Computed values

| formula | system | functional | remark | result |
|---|---|---|---|---|
| a-Si3N4 with 4.3 NH2/nm² and 4.3 NH/nm² | reaction N-H* + Ru(PhEt)(Et-chd) → N-Ru(Et-chd)(PhEt·H)* (Ru(PhEt)(Et-chd) = (1-ethyl-1,4-cyclohexadiene)(ethylbenzene)ruthenium) at a full inhibitor layer of acetic acid (bound by AcOH + NH2* → C2H3O2* + NH3; 4.3 per nm²), less one molecule per cell,, 1.16 nm² periodic slab, gas held at 10 Pa | transition-state theory on r2SCAN+rVV10 | not checked against measurements; a spectator ligand has slipped on or left its metal; an unconfirmed saddle; crowded by its periodic images; its edge-sharing tetrahedra may be unusually reactive; one patch of a glass that a learned potential made; the slab has a lower form; with estimated vibrations | log10(A / s⁻¹) for the reaction from the adsorbed state at 250 °C 12.6; log10 of the first-order rate constant for reaction of the adsorbed species, in s⁻¹, at 250 °C -12.8 |
| H-saturated Si(100)-(2×1) dimer surface, one H per dimer atom | reaction Si-H* + SiH(NMe2)3 → Si-SiH(NMe2)2* + HNMe2 (ligand exchange on a hydrogen-ended surface), in-plane supercell area 1.18 nm² | ωB97M-V//r2SCAN+rVV10 | not checked against measurements | E_ads before reaction (negative = bound) -0.66 eV; reaction energy after desorption of the gaseous product, relative to the separated reactants 0.09 eV; reaction energy ΔE, separated reactants → adsorbed products (before desorption) -0.27 eV; energy required to desorb the gaseous product 0.36 eV |